DFT results

## CoCu2(11-20) slab (space group P-6m2), film thickness 7.4 Å
r2SCAN+rVV10 results
total magnetic moment per atom: 0.61 μ_B/atom